Computed values

| Compound | Space group | System | Method | Remark | Result |
|---|---|---|---|---|---|
| Zr2Ag3 | I4/mmm | - | PBEsol | - | DOS within ~0.2 eV of EF 0.451 states/eV per atom; polycrystalline shear modulus in the Voigt-Reuss-Hill approximation 39.79 GPa; isotropic Young's modulus in the Voigt–Reuss–Hill (VRH) scheme 107.2 GPa; C11 148.1 GPa; C12 100.4 GPa; C13 107.4 GPa |
| (101) AlNiHf4 surface | P4/mcc, no. 124 | 8.1 Å thick | SOGGA | - | DOS within ~0.2 eV of EF 1.102 states/eV per atom |
| Nb4Pt | Fmmm | (100) surface, 3.4 Å film | WC | doubtful | DOS within ~0.2 eV of EF 1.177 states/eV per atom |
| AgZrMg | P4/nmm, no. 129 | - | PBEsol | - | DOS within ~0.2 eV of EF 0.398 states/eV per atom |
| Nb2CuSe6 | C2/m, no. 12 | 2D slab, number of layers: 1 | HSE06+D3(BJ) | - | DOS within ~0.2 eV of EF 0.335 states/eV per atom |
| Ga4NiRh2La | R-3m, no. 166 | - | HSE06 | - | DOS within ~0.2 eV of EF 0.345 states/eV per atom |
| NbVB | I4/mmm | (100) surface, 4.9 Å film | r2SCAN+D3(BJ) | - | DOS within ~0.2 eV of EF 0.967 states/eV per atom |
| LiTiTe2 | P-3m1 | (11-20) surface, 9.7 Å film | r²SCAN | - | DOS within ~0.2 eV of EF 0.279 states/eV per atom; spin polarisation of the electronic states near the Fermi level 89.14 %; largest local magnetic moment (spin contribution) 1.124 μB |
| (110) AlCuRh2 surface | Fm-3m, no. 225 | 8.3 Å thick | r2SCAN+D3(BJ) | - | DOS within ~0.2 eV of EF 0.818 states/eV per atom |
| CuRuNb | I4mm, no. 107 | - | HSE06 | - | DOS within ~0.2 eV of EF 0.319 states/eV per atom; ⟨vF⟩ 2.748 10⁵ m/s |
| RuIr2Co2 | - | (0001) film, about 10 Å thick (on the ordered crystal's own axes), with Cu for the outermost Ir | LDA | - | DOS within ~0.2 eV of EF 1.110 states/eV per atom; spin polarisation of the electronic states near the Fermi level -34.67 %; largest local magnetic moment (spin contribution) 1.011 μB |
| MgHfZrAg | - | (110) film, about 9 Å thick, with Li for the outermost Ag | PBEsol | - | DOS within ~0.2 eV of EF 1.056 states/eV per atom |
| (110) Pb5Ba3 surface | Cmcm, no. 63 | 14.0 Å thick | r²SCAN | - | DOS within ~0.2 eV of EF 0.482 states/eV per atom |
| SnTe3 | P4/nmm | (001) surface, 12.9 Å film | PBEsol | doubtful | DOS within ~0.2 eV of EF 0.553 states/eV per atom |
| (010) Ga2Ba3Ge2 surface | Immm, no. 71 | 7.5 Å thick | r²SCAN | - | DOS within ~0.2 eV of EF 0.608 states/eV per atom |
| Ni2PdCo2 | - | slab model of the (10-11) surface, thickness: approx. 9 Å, indexing: ordered cell, substitution: Cu for outermost Pd | AM05 | - | DOS within ~0.2 eV of EF 1.286 states/eV per atom; spin polarisation of the electronic states near the Fermi level -72.65 %; largest local magnetic moment (spin contribution) 1.905 μB |